DFT results

Crystal  System  Method  Remark  Result
TiI₄* → TiI₃* + I* on N/Ti-terminated TiN(100)  -  RPBE//rev-vdW-DF2  this method puts whole depositions too far uphill; an adsorbed state has a lower form, perhaps behind a barrier  reaction energy relative to isolated adsorbed species, without coadsorbate interactions -0.90 eV
otherwise clean Si0.5Ge0.5(001)-2×1, strained to the lattice of Si (−2.0%)  reaction SiH2Cl* → SiH2* + Cl* (decomposition of an adsorbed fragment; the group's Cl moves to a surface Si atom that is three or more bonds from its site, and its Si atom bonds to a surface Ge atom that is two bonds from its site) at the two atoms of one dimer (Si-SiH2Cl and Si-Cl), 2.36 nm² cell  r2SCAN+rVV10  not checked against measurements; a state with two lone dangling bonds may have a lower, spin-polarized form; one random arrangement of the alloy; the reference surface relaxed to a lower form  ΔE$_{rxn}$ -0.22 eV
ligand dissociation step Mo(acac)2* → Mo(acac)* + acac* over Mo(321)  acac: acetylacetonate  rev-vdW-DF2  this method puts whole depositions too far uphill  reaction energy relative to isolated adsorbed species, without coadsorbate interactions -0.75 eV
amorphous HfO$_{2}$ with 6.7×10¹⁴ OH/cm²  reaction [C5H7O2]* + HfCp2Me2 → Me* + [C5H7O2]Hf(C5H5)2Me* (HfCp2Me2 = bis(cyclopentadienyl)dimethylhafnium) at a full inhibitor layer of acetylacetone (enol) (bound by Hacac + OH* → C5H7O2* + H2O; 3.3 per nm²), less one molecule per cell,, surface cell area 1.19 nm²  optB88-vdW//r2SCAN+rVV10  not checked against measurements; a product has no bond to the surface, and might desorb; one patch of a glass that a learned potential made  ΔE, separated reactants → adsorbed products -0.18 eV
the reaction Cu(Cp)* → Cu* + (Cp)* on Al-terminated θ-CuAl2(001)  -  r2SCAN+rVV10//rev-vdW-DF2  this method puts whole depositions too far uphill; the surface itself rearranges  reaction energy relative to isolated adsorbed species, without coadsorbate interactions 0.15 eV
the reaction CF3C(O)2CHC(CF3)O* → hfac* + O* on Ru(0001)  hfac: hexafluoroacetylacetonate  rev-vdW-DF2  not checked against measurements  reaction energy relative to isolated adsorbed species, without coadsorbate interactions -1.22 eV
clean (110) surface of tungsten  reaction [C2H5O]* + Mo(NtBu)2(NMe2)2 → NMe2* + [C2H5O]Mo(NtBu)2(NMe2) (Mo(NtBu)2(NMe2)2 = bis(tert-butylimido)bis(dimethylamido)molybdenum) at a full inhibitor layer of ethanol (bound by EtOH → C2H5O* + ½ H2; 6.7 per nm²), surface cell area 1.48 nm²  r2SCAN+rVV10  not checked against measurements; the separated products may be too high  ΔE$_{rxn}$ (separated reactants → separated products) 0.93 eV
cyclo[CCHCHCHCHCH]* → cyclo[CCCHCHCHCH]* + H* on the Al-terminated (110) surface of Al$_{3}$Ti  -  r2SCAN+rVV10//rev-vdW-DF2  not checked against measurements  reaction energy relative to isolated adsorbed species, without coadsorbate interactions 0.33 eV
the reaction COOH* → CO2* + H* on Ir(111)  -  RPBE//rev-vdW-DF2  not checked against measurements  reaction energy relative to isolated adsorbed species, without coadsorbate interactions -0.15 eV
amorphous Al$_{2}$O$_{3}$ with 7.2×10¹⁴ OH/cm²  reaction Ru(tmm)(CO)3 → Ru(tmm)(CO)2* + CO (Ru(tmm)(CO)3 = tricarbonyl(trimethylenemethane)ruthenium), surface cell area 1.11 nm²  optB88-vdW//r2SCAN+rVV10  not checked against measurements; one patch of a glass that a learned potential made; the slab has a lower form  ΔE, separated reactants → adsorbed products 0.09 eV; ΔE$_{rxn}$ (separated reactants → separated products) 0.46 eV; energy cost of desorbing the volatile by-product 0.37 eV
amorphous SiO$_{2}$ with 4.1×10¹⁴ OH/cm²  reaction O-H* + RuCpEt(CO)2 → O-Ru(C5H5)(CO)2* + C2H6 (RuCpEt(CO)2 = dicarbonyl(cyclopentadienyl)(ethyl)ruthenium) at a full inhibitor layer of (dimethylamino)trimethylsilane (bound by SiMe3(NMe2) + H* → SiC3H9* + C2H7N; 2.8 per nm²), less one molecule per cell,, surface cell area 1.45 nm²  HSE06-D3(BJ)//r2SCAN+rVV10  not checked against measurements; one patch of a glass that a learned potential made; the slab has a lower form  ΔE, separated reactants → adsorbed products -0.12 eV; ΔE$_{rxn}$ (separated reactants → separated products) -0.34 eV
Ta(C$_{2}$H$_{5}$)Br$_{4}$(a) → TaBr$_{4}$(a) + C$_{2}$H$_{5}$(a) at the Al-terminated Al$_{3}$Ta(110) surface  -  r2SCAN+rVV10//rev-vdW-DF2  this method puts whole depositions too far uphill  reaction energy relative to isolated adsorbed species, without coadsorbate interactions -0.80 eV